| Formula | Symmetry | Functional | Result |
|---|---|---|---|
| Y3Pt12Sn | P4/mmm | r2SCAN meta-GGA | electronic density of states N(EF) with SO coupling 0.69 per eV per atom |
| calcium indium fluoride CaInF5 | C2/c | r2SCAN meta-GGA | electron effective mass me* along the c direction 0.63 m₀; me* along b 0.67 m₀; conduction-band effective mass along the bc-plane normal 0.68 m₀ |